Calculated properties

bare Cu(111) surface, surface Cu atom (bonded to H and 9 Cu; level with the adsorbate-free surface's top heavy atom; one of 4 alike) beside the adsorbed product of the step H2 → H* + H* (H2 dissociates at a bond to H), 1.14 nm⁻² coverage; RPBE ΔSCF on r2SCAN+rVV10 geometries (remark: the product may have lower forms); Cu 2p3/2 binding energy (referenced to the Fermi level, calibrated to one measured line): 932.72 eV; Cu 2p3/2 BE shift from the substrate signal: -0.09 eV